| crystal | symmetry | functional | low-frequency dielectric constant |
|---|---|---|---|
| BeCu₂HfTe₄ | P-42m | r2SCAN | 8.5 |